First-principles data

Formula & Space group & Theory & Atomic volume [Å³ per atom] \\
\hline
CsNaCaSiO4 & I-4 & r2SCAN & 16.2 \\